At the optB88-vdW//rev-vdW-DF2 level, Al(CH3CH(CH2)CH3)Br* decomposition to AlBr* and CH3CH(CH2)CH3* on the Al termination of Al3Ti(110) (remark: this method puts whole depositions too far uphill) shows a reaction energy (each species adsorbed separately) of 0.49 eV.

According to r2SCAN+rVV10//rev-vdW-DF2, the reaction CN* → C* + N* on Mo(110) precovered with 10.7 O per nm² (1.12 nm² cell) (remark: not checked against measurements; the layer rearranges into a higher form than its reference, and a lower one may exist; the layer has a lower arrangement that the search missed) has a reaction energy (each species adsorbed separately) of -1.00 eV.

At the rev-vdW-DF2 level, splitting of Ti(C2H5)(CH3)Cl2* into Ti(CH3)Cl2* and C2H5* on Al-terminated γ-TiAl(110) (remark: this method puts whole depositions too far uphill) shows a reaction energy (each species adsorbed separately) of 0.34 eV.

According to optB88-vdW//rev-vdW-DF2, the reaction Ru(CH3)Cp(CO)2* + O* → Ru(cyclo[CCHCHCHCH])(CH3)(CO)2* + OH* on Ru(0001) (remark: this method puts whole depositions too far uphill) has a reaction energy (each species adsorbed separately) of -0.68 eV.

At the r2SCAN+rVV10//rev-vdW-DF2 level, the surface reaction CH2CHCHCH(a) → CHCHCHCH(a) + H(a) on the Si termination of hexagonal MoSi2(10-11) (remark: not checked against measurements) shows a reaction energy (each species adsorbed separately) of -0.24 eV.

According to RPBE//rev-vdW-DF2, CNH* dissociation to NH* + C* on β-Mo2N(001) (Mo/N termination) (remark: not checked against measurements; the program warned about an electronic state) has a reaction energy (each species adsorbed separately) of -1.04 eV.

According to RPBE//rev-vdW-DF2, the reaction Co(tmeda)(CH3)Cl* → Co(tmeda)Cl* + CH3* on Al/Co-terminated CoAl(110) (tmeda: tetramethylethylenediamine) (remark: this method puts whole depositions too far uphill) has a reaction energy (each species adsorbed separately) of -1.09 eV.

At the rev-vdW-DF2//r2SCAN+rVV10 level, the reaction [C2H3O2]* + Hf(NEtMe)4 → NEtMe* + [C2H3O2]Hf(NEtMe)3 (Hf(NEtMe)4 = tetrakis(ethylmethylamido)hafnium) at a full inhibitor layer of acetic acid (bound by AcOH + OH* → C2H3O2* + H2O; 3.4 per nm²) on amorphous SiO2 surface bearing 4.1 OH groups per nm² (surface cell area 1.45 nm²) (remark: not checked against measurements; one patch of a glass that a learned potential made; the slab has a lower form) shows a reaction energy (from the separated reactants to the adsorbed products) of -1.29 eV and a reaction energy (from the separated reactants to the separated products) of -0.61 eV.

According to rev-vdW-DF2//r2SCAN+rVV10, the etch step (*Ge)2(*GeF)SiF + F2(g) → (*Ge)2SiF2 + *GeF2 (F2 breaking the Si-Ge dimer bond) on Si0.5Ge0.5(100)(2×1) with one F per dimer atom (bonded neighbors of one Si in the initial state: F (1.59 Å), Ge (2.38 Å), Ge (2.39 Å), Ge (2.46 Å), lateral cell area 1.22 nm²) (remark: not checked against measurements; one random arrangement of the alloy) has a reaction energy (from the separated reactants to the product) of -7.20 eV.

According to optB88-vdW//r2SCAN+rVV10, the reaction [C2H5O]* + MoCl5 → Cl* + [C2H5O]MoCl4 at a full inhibitor layer of ethanol (bound by EtOH → C2H5O* + ½ H2; 6.7 per nm²) on W(110) (clean surface) (surface cell area 1.48 nm²) (remark: not checked against measurements; other bonds change too) has a reaction energy (from the separated reactants to the adsorbed products) of -1.81 eV.

According to optB88-vdW//r2SCAN+rVV10, the reaction AlMe3 → AlMe2* + Me* (AlMe3 = trimethylaluminium) at a full inhibitor layer of (dimethylamino)trimethylsilane (bound by SiMe3(NMe2) + H* → SiC3H9* + C2H7N; 2.7 per nm²) on amorphous Al2O3 surface bearing 7.2 OH groups per nm² (surface cell area 1.11 nm²) (remark: not checked against measurements; one patch of a glass that a learned potential made; the slab has a lower form) has a reaction energy (from the separated reactants to the adsorbed products) of 0.03 eV.

At the RPBE//r2SCAN+rVV10 level, the etch step (*Si)2(*SiF)Si• + PF5(g) → (*Si)2(*SiF)SiF + PF4(g) (the dangling bond taking F from PF5) on Si(100)-(2×1), with one F on each dimer atom (1.18 nm² cell) (remark: not checked against measurements) shows a reaction energy (from the separated reactants to the separated products) of -0.35 eV.

At the optB88-vdW//rev-vdW-DF2 level, the reaction RhCp(CO)2* → Rh(CO)2* + (Cp)* on Rh(111) (remark: this method puts whole depositions too far uphill) shows a reaction energy (each species adsorbed separately) of -0.68 eV.

At the rev-vdW-DF2//r2SCAN+rVV10 level, the reaction ethanedithiol → C2H5S2* + H* (by S-H scission, with the H going to the surface's N; ethanedithiol = 1,2-ethanedithiol) on TiN (100), bare (surface cell area 1.16 nm²) (remark: not checked against measurements) shows a reaction energy (from the separated reactants to the adsorbed products) of -1.29 eV.

At the RPBE//rev-vdW-DF2 level, the reaction H2O* → OH* + H* on Cu(111) (remark: not checked against measurements) shows a reaction energy (each species adsorbed separately) of 0.31 eV.

At the rev-vdW-DF2 level, the reaction cyclo[CH(SiH2)CHCHCHCH]* → cyclo[CH(SiH)CHCHCHCH]* + H* on Si-terminated CoSi2(111) (remark: not checked against measurements) shows a reaction energy (each species adsorbed separately) of -0.39 eV.

According to optB88-vdW//rev-vdW-DF2, the CCHCHCHC(C)O* + O* → CCHCHCC(C)O* + OH* step on the (211) surface of Ir (remark: not checked against measurements) has a reaction energy (each species adsorbed separately) of 0.19 eV.

At the optB88-vdW//rev-vdW-DF2 level, the reaction cyclo[C(CH2CH3)(SiH3)CHCHCHCH]* → cyclo[C(CH2CH3)(SiH2)CHCHCHCH]* + H* on Ni/Si-terminated NiSi(010) (axes b < a < c) (remark: not checked against measurements) shows a reaction energy (each species adsorbed separately) of -0.51 eV.

According to r2SCAN+rVV10//rev-vdW-DF2, the reaction Ta(CH3C(CH2)CH3)F4* → TaF4* + CH3C(CH2)CH3* on Al-terminated Al3Ta(110) (remark: this method puts whole depositions too far uphill) has a reaction energy (each species adsorbed separately) of 0.26 eV.

At the r2SCAN+rVV10//rev-vdW-DF2 level, the reaction CH3C(CH2)OH* → CH2C(CH2)OH* + H* on Ni(111) (remark: not checked against measurements) shows a reaction energy (each species adsorbed separately) of -0.29 eV.

According to RPBE//r2SCAN+rVV10, the reaction OH* + EtSH → SEt* + H2O (surface group's replacement) on hydroxylated m-ZrO2(-111) (4.5 bridging OH nm⁻²) (1.33 nm² supercell) (remark: not checked against measurements; the product isn't quite the equation's) has a reaction energy (from the separated reactants to the separated products) of 0.24 eV, a reaction energy (from the separated reactants to the adsorbed products, before desorption) of -0.34 eV and a desorption energy of the gaseous product of 0.58 eV.

At the r2SCAN+rVV10//rev-vdW-DF2 level, CO2(ads) → CO(ads) + O(ads) on RhAl(110) with mixed Al/Rh termination (remark: not checked against measurements) shows a reaction energy (each species adsorbed separately) of -1.37 eV.

At the rev-vdW-DF2//r2SCAN+rVV10 level, the reaction N-H* + Ru(acac)2(CO)2 → N-Ru(acac)(CO)2* + Hacac (Ru(acac)2(CO)2 = bis(acetylacetonato)dicarbonylruthenium) on AlN(0001) with three NH2 and one NH3 per four surface Al atoms (surface cell area 1.00 nm²) (remark: not checked against measurements; the polar slab has an unscreened field) shows a reaction energy (from the separated reactants to the adsorbed products) of 0.61 eV, a reaction energy (from the separated reactants to the separated products) of 1.05 eV, a reaction energy (from the separated reactants to the separated products, with the surface annealed) of -0.15 eV and a desorption energy of the gaseous product of 0.44 eV.

According to RPBE//rev-vdW-DF2, the CH2C(CH2)C(CH2)CH2* ⟶ CH2C(CH)C(CH2)CH2* + H* dissociation on the mixed Ru/Si-terminated (110) facet of RuSi (CsCl type) (remark: not checked against measurements) has a reaction energy (each species adsorbed separately) of 0.75 eV.